{"compound": "RuNbO4", "space_group": "Cmmm, No. 65", "system": "in the unit cell of NbGeO4", "method": "PBEsol+SOC", "N(E) within ~0.2 eV of E_F [states/eV per atom]": 0.511, "maximum spin magnetic moment on a single atom [Bohr magnetons]": 0.648, "largest orbital moment magnitude on any atom [Bohr magnetons]": 0.010}
{"compound": "NiFe3Si4", "space_group": "R3, No. 146", "method": "DFT (PBEsol)", "magnetization M [μ_B/atom]": 0.25}
{"compound": "Gd6As2P3Te", "space_group": "C2/m, No. 12", "method": "hybrid DFT (HSE06)", "V/N [Å³/atom]": 25.2}
{"compound": "CdLiLaAs2", "space_group": "P3m1, No. 156", "system": "(0001) biaxial strain, ε = -1.5%", "method": "DFT (PBEsol)", "V/N [Å³/atom]": 22.8}
{"compound": "Ga7InTe3Se5", "space_group": "P3m1, No. 156", "system": "(0001) biaxial strain, ε_∥ = +3%, ε_⊥ = 0", "method": "r²SCAN50", "calculated band-gap energy [eV]": 2.78}
{"compound": "Ni3Pd2PtCo4", "space_group": "P4mm, No. 99", "system": "P = 15 GPa", "method": "EAM (force field)", "V/N [Å³/atom]": 11.4}
{"compound": "AlKTe2", "space_group": "I4/mcm, No. 140", "method": "SevenNet-l3i5+D3(BJ) (machine-learned potential)", "V/N [Å³/atom]": 31.1}
{"compound": "Cd4SSeTe2", "space_group": "Cmmm, No. 65", "method": "vdW-DF-cx", "calculated band-gap energy [eV]": 0.00}
{"compound": "Cu3V", "space_group": "P6_3/mmc, No. 194", "method": "WC", "N(E) within ~0.2 eV of E_F [states/eV per atom]": 0.916, "maximum spin magnetic moment on a single atom [Bohr magnetons]": 1.692}
{"compound": "Mn2Pd3Fe3", "space_group": "Pmmm, No. 47", "system": "(001) biaxial strain, ε = +1.6%", "method": "PBEsol+DMFT", "remark": "not the ground state", "maximum long-time d-shell magnetic moment in the paramagnetic phase [Bohr magnetons]": 3.875, "largest instantaneous d-electron local moment [Bohr magnetons]": 3.973}
{"compound": "Mg3Cd3S2Se4", "space_group": "P3m1, No. 156", "method": "hybrid DFT (HSE06)", "ρ [g/cm^3]": 4.140, "nearest-neighbor distance averaged over all atoms [Å]": 2.548, "unit cell dimension a [Å]": 4.223, "unit-cell parameter c [Å]": 20.52, "average Mg-site bond length (4 nearest neighbors) [Å]": 2.549}
{"compound": "Mn5Au", "space_group": "Cmmm", "method": "DFT (PBEsol)", "polycrystalline longitudinal elastic wave velocity v_l [km/s]": 5.192, "transverse elastic wave velocity in the polycrystal [km/s]": 3.212, "Debye temperature Θ_D from the average sound velocity [K]": 459.4}
{"compound": "C6H3F3", "space_group": "C2/c, No. 15", "system": "P = 4.5 GPa", "method": "r²SCAN+D3(BJ)", "longest H–neighbour distance in the first coordination sphere [Å]": 1.075, "volumetric strain [%]": -18.80}
{"compound": "Al7Ni2Nb2Ta", "space_group": "Cm, No. 8", "system": "uniaxial [010] strain of -3%", "method": "PET-OMat-S (machine-learned potential)", "V/N [Å³/atom]": 15.0}
{"compound": "BaPbMo2O8", "space_group": "I-4", "method": "DFT (r2SCAN)", "calculated band-gap energy [eV]": 3.57}
{"compound": "CoZr3Si3", "space_group": "C2/m, No. 12", "method": "DFT (r2SCAN)", "E_f [eV per atom]": -0.93}
{"compound": "GdInS2", "space_group": "R-3m", "method": "PBEsol+SOC", "magnetization M [μ_B/atom]": 1.74}
{"compound": "RbAgC2", "space_group": "P42/mmc", "system": "on the lattice of CsAgC2", "method": "DFT (PBEsol)", "remark": "doubtful", "directionally averaged hole effective mass (harmonic mean) [m₀]": 1.156}
{"compound": "BiBaSe2F", "space_group": "P4/nmm, No. 129", "system": "uniaxial [110] strain of +1%", "method": "evGW0@r²SCAN", "calculated band-gap energy [eV]": 0.76}
{"compound": "CdMnS2", "space_group": "Cm", "system": "-0.5% biaxial strain in the (100) plane", "method": "DFT (PBEsol)", "unit cell dimension a [Å]": 6.853, "lattice parameter b [Å]": 3.988, "unit-cell parameter c [Å]": 6.874, "ρ [g/cm^3]": 4.327, "nearest-neighbor distance averaged over all atoms [Å]": 2.387, "smallest first-neighbour distance of cadmium [Å]": 2.494}
{"compound": "Mg2SrSb2O8", "space_group": "R-3, No. 148", "system": "(0001) biaxial strain, ε = +2.25%", "method": "hybrid DFT (HSE06)", "V/N [Å³/atom]": 13.8}
{"compound": "Sn4CGe3", "space_group": "P3m1, No. 156", "method": "GFN1-xTB (tight binding)", "modulus of rigidity (Hill average) [GPa]": 8.44, "VRH-averaged elastic modulus E [GPa]": 24.33, "stiffness matrix element C11 [GPa]": 72.24, "stiffness matrix element C12 [GPa]": 66.36, "stiffness matrix element C13 [GPa]": 59.61, "stiffness matrix element C33 [GPa]": 130.1}
{"compound": "full-Heusler AlCo2Mn", "method": "DFT (PBEsol)", "V/N [Å³/atom]": 11.1}
{"compound": "V7Co", "space_group": "Im-3m", "method": "DFT-LDA", "N(E) within ~0.2 eV of E_F [states/eV per atom]": 1.301}
{"compound": "FeWTa2", "space_group": "P4/mmm, No. 123", "system": "in the ferromagnetic phase", "method": "hybrid DFT (HSE06)", "magnetization M [μ_B/atom]": 0.28}
{"compound": "Sc4SiS4", "space_group": "Cc, No. 9", "method": "PET-OMat-S (machine-learned potential)", "E_f [eV per atom]": -1.38}
{"compound": "CdHg3S4", "space_group": "P-43m, No. 215", "method": "DFT (PBEsol)", "V/N [Å³/atom]": 25.4}
{"compound": "PtCo3", "space_group": "Pm-3m", "system": "-2.4% biaxial strain in the (110) plane", "method": "DFT (PBEsol)", "remark": "doubtful", "magnetocrystalline anisotropy per atom (positive favours an easy axis over an easy plane) [meV/atom]": 0.129, "magnetocrystalline anisotropy energy density (positive for an easy axis) [MJ/m³]": 1.815, "experiment": "unstrained PtCo3 (phase not stated): magnetic anisotropy constant = 2 MJ/m³ (chemically ordered)"}
{"compound": "La2Rh4FeBi3", "space_group": "P-4m2", "method": "HISS", "remark": "not the ground state", "N(E) within ~0.2 eV of E_F [states/eV per atom]": 0.344, "spin polarization near the Fermi level [%]": 13.73, "maximum spin magnetic moment on a single atom [Bohr magnetons]": 3.443}
{"compound": "V6Cr5Zn", "space_group": "Immm", "method": "DFT (PBEsol)", "lowest zone-centre optic mode frequency (negative when imaginary) [cm^-1]": 147.2}
{"compound": "TiHf2O5", "space_group": "Cmc2_1, No. 36", "system": "P = 8 GPa", "method": "PBEsol+DMFT", "remark": "doubtful: the cells may differ in a second way, such as a distortion that only some of them made, so their differences needn't come from the stated change", "calculated band-gap energy [eV]": 0.30}
{"compound": "Os2PO5", "space_group": "I4_1/amd, No. 141", "system": "uniaxial [001] strain of -2%", "method": "DFT (r2SCAN)", "mean transverse strain ε_trans [%]": 0.540}